Calculated properties

LAK gives monoclinic Rb$_2$KTlI$_4$ [P2/m, monoclinic] (+1.2% uniaxial strain along [100]) a calculated minimum vertical band gap of 3.925 eV.